- orthorhombic MoSeTe [Pmn21], freestanding sheet, N = 4 layers: r2SCAN+D3(BJ) (remark: doubtful) electron affinity 4.98 eV
- orthorhombic Hf2ZrTiN4Br4 [Fmm2], freestanding sheet, number of layers: 1: SCAN (remark: doubtful) electron affinity 4.90 eV
- LiAuI4 [P21/c], sheet, 2 layers: HSE06@PBE electron affinity 5.30 eV
- orthorhombic PbSnS2(010) surface [Amm2], t_film = 8.2 Å: r²SCAN electron affinity 3.96 eV
- trigonal ordered In0.5Ga0.5N(11-20) surface [P3m1], t_film = 6.7 Å: HSE06@PBE electron affinity 4.39 eV
- cubic KBH4(001) surface [F-43m], t_film = 10.0 Å: PBEsol+D3(BJ) electron affinity 0.78 eV
- orthorhombic MgSiN2(010) surface, t_film = 16.2 Å: HSE06@PBE electron affinity 2.13 eV
- rosiaite-type PbSb2O6(11-20) surface, t_film = 5.4 Å: WC electron affinity 4.31 eV